- two GaSe-type In2SeTe layers, Te-In-In-Se (from the bottom) on Se-In-In-Te (from the bottom), AbbA BaaB stacked, atomic planes listed from the bottom, A/B/C for anions and a/b/c for cations: optB86b-vdW (remark: not checked against measurements) interlayer shear mode of rigid layers 12.0 cm-1, interlayer breathing mode of rigid layers 22.2 cm-1